| Formula | Space group | System | Functional | Remark | Result |
|---|---|---|---|---|---|
| Y5Ga3 | P63/mcm | - | DFT (r2SCAN) | - | DOS within ~0.4 eV of E_F 1.038 states/eV per atom |
| Al10 Ta1 Ti1 | R-3 | -1.5% biaxial strain in (11-20), no Poisson relaxation | DFT (LDA) | - | DOS within ~0.4 eV of E_F 0.448 states/eV per atom |
| C12H12Br4CuN2 | P-1 | at a pressure of 4 GPa | DFT (LDA) | - | DOS within ~0.4 eV of E_F 0.080 states/eV per atom |
| Cr5 Nb6 Ni1 | Immm | - | DFT (r2SCAN) | - | DOS within ~0.4 eV of E_F 0.905 states/eV per atom; shear modulus (VRH average) 64.20 GPa; Young's modulus E in the Hill approximation 174.8 GPa; Poisson's ratio (Hill) 0.362; v_L (polycrystal) 5.979 km s⁻¹; aggregate shear-wave velocity V_S 2.784 km s⁻¹ |
| Cd7 S5 Se1 Te1 | R3m | - | DFT (LDA) | - | DOS within ~0.4 eV of E_F 0.154 states/eV per atom |
| Np1 Si2 | C2/c | +4.5% equibiaxial strain in (001) | DFT (r2SCAN) | - | DOS within ~0.4 eV of E_F 0.857 states/eV per atom; max. atomic spin moment m_s 3.797 μB |
| N3 Nb2 V1 | Cm | - | DFT (r2SCAN) | - | DOS within ~0.4 eV of E_F 0.259 states/eV per atom |
| Ni5 Pt7 | Pmm2 | +1% equibiaxial strain in (010) | hybrid DFT (HSE06) | - | DOS within ~0.4 eV of E_F 0.358 states/eV per atom; spin polarization P close to the Fermi level -11.38 %; max. atomic spin moment m_s 1.335 μB |
| Mo3 S1 Se7 Ti1 | Cm | at a pressure of 4 GPa | GFN1-xTB (tight binding) | - | DOS within ~0.4 eV of E_F 0.453 states/eV per atom |
| W3ZrS6Te2 | Imm2 | +2% uniaxial strain along [001] | r²SCAN+rVV10 | - | DOS within ~0.4 eV of E_F 0.362 states/eV per atom |
| GeGa4STe6 | P-3m1 | - | optB88-vdW | - | DOS within ~0.4 eV of E_F 0.424 states/eV per atom |
| S7 Ta1 Te1 W3 | P3m1 | - | rVV10 | - | DOS within ~0.4 eV of E_F 0.226 states/eV per atom |
| Ge1 Pb4 Sn1 | P-3m1 | at a pressure of 2 GPa | DFT-PBEsol | - | DOS within ~0.4 eV of E_F 0.277 states/eV per atom |
| VCrMo2C2N2 | P-3m1 | on the lattice of TiCrMo2C2N2 | optPBE-vdW | - | DOS within ~0.4 eV of E_F 0.454 states/eV per atom |
| Co10 Ta5 V1 | Immm | -1.5% equibiaxial strain in (001) | DFT-PBEsol | - | DOS within ~0.4 eV of E_F 0.966 states/eV per atom; max. atomic spin moment m_s 0.000 μB; average of the two in-plane principal stresses (tension taken as positive) -5.782 GPa |
| Zr2TaNi4Si4 | Imm2 | - | DFT (r2SCAN) | - | DOS within ~0.4 eV of E_F 0.446 states/eV per atom |
| Ca1 Ni8 Sn4 Sr1 | I422 | +2.4% equibiaxial strain in (110) | TPSS | - | DOS within ~0.4 eV of E_F 0.740 states/eV per atom |
| B1 Pd1 Pt1 | Cm | - | HISS | - | DOS within ~0.4 eV of E_F 0.190 states/eV per atom |
| La6HfSc2 | C2/m | - | DFT-PBEsol | - | DOS within ~0.4 eV of E_F 1.488 states/eV per atom |
| Ti2VMoS8 | Pmm2 | - | rev-vdW-DF2 | - | DOS within ~0.4 eV of E_F 0.498 states/eV per atom |
| C6H12AgN2O8 | P-1 | at a pressure of 8 GPa | rev-vdW-DF2 | doubtful: the average over energy may be far from the value at the Fermi level itself, and can even change the other way | DOS within ~0.4 eV of E_F 0.097 states/eV per atom |
| Mo1 Nb1 Se8 W2 | P3m1 | - | rVV10 | - | DOS within ~0.4 eV of E_F 0.257 states/eV per atom; shear modulus (VRH average) 29.34 GPa; Young's modulus E in the Hill approximation 73.60 GPa; C11 159.1 GPa; C12 42.26 GPa; C13 13.92 GPa |
| Pt3Pd4Ge4 | P3m1 | on the lattice of Pt3Ni4Ge4 | DFT-PBEsol | - | DOS within ~0.4 eV of E_F 0.349 states/eV per atom |
| Nb1 Se5 Te3 Zr3 | P3m1 | - | DFT-PBEsol | - | DOS within ~0.4 eV of E_F 0.553 states/eV per atom |
| C12H8Br2AuN4 | P-1 | at a pressure of 10 GPa | PBEsol+D3 | doubtful: the average over energy may be far from the value at the Fermi level itself, and can even change the other way | DOS within ~0.4 eV of E_F 0.102 states/eV per atom |
| B1 Nb1 | Pnma | - | DFT (LDA) | - | DOS within ~0.4 eV of E_F 0.239 states/eV per atom |
| WCoPt2 | I4/mmm | spins alternating (110) planes | DFT (r2SCAN) | - | DOS within ~0.4 eV of E_F 0.826 states/eV per atom; max. atomic spin moment m_s 1.573 μB |
| C14 TiCr2 | P6_3/mmc | -3% equibiaxial strain in (0001) | HISS | - | DOS within ~0.4 eV of E_F 0.418 states/eV per atom; E(ε) − E(0) 26.93 meV per atom; average of the two in-plane principal stresses (tension taken as positive) -11.22 GPa |
| Ti2W2CoPt3Si8 | C2/m | at 16 GPa | DFT (r2SCAN) | - | DOS within ~0.4 eV of E_F 0.410 states/eV per atom |
| Cu6 Nb1 Ti5 | Immm | - | r²SCAN+SOC | - | DOS within ~0.4 eV of E_F 0.944 states/eV per atom |
| Mn1 Ni2 Sb1 | P4/mmm | - | SOGGA11 | - | DOS within ~0.4 eV of E_F 0.815 states/eV per atom; max. atomic spin moment m_s 3.167 μB |
| Ag2 Cu5 | C2/c | - | vdW-DF2 | - | DOS within ~0.4 eV of E_F 0.291 states/eV per atom |